DFT results

[r²SCAN+rVV10] C12H12GdNaO12 (No. 20): formation energy per atom = -0.98 eV/atom